First-principles data

According to HSE06, an iron dopant on a gallium site next to a magnesium dopant on a gallium site in wurtzite gallium nitride (P63mc, no. 186) (charge 0, spin 2, about Cs symmetry, nucleus: Fe with 4 N at 1.85 to 1.93 Å, part of the defect and with the most spin) (remark: transition-metal guests' couplings missed their lab check; the orbital term is left out, and may be large) has a ⁵⁷Fe hyperfine principal value of smallest magnitude of -12.0 MHz, a principal value of A(⁵⁷Fe) with the middle absolute value of -13.7 MHz, a largest-magnitude principal value of the ⁵⁷Fe hyperfine tensor of -17.4 MHz and a core contribution to A_iso(⁵⁷Fe) of -30.8 MHz.